Formula  Symmetry  Functional  Result
InGaAlN3  #156  PBEsol  shear modulus (Hill average) 83.28 GPa; Young's modulus (Hill average) 214.5 GPa; elastic constant C11 283.4 GPa; elastic constant C12 112.0 GPa
MgB2TiO6  #148  MACE-MPA-0 (machine-learned potential)  shear modulus (Hill average) 85.53 GPa; Young's modulus (Hill average) 215.2 GPa; elastic constant C11 335.0 GPa; elastic constant C12 102.9 GPa; elastic constant C13 68.54 GPa; elastic constant C33 221.4 GPa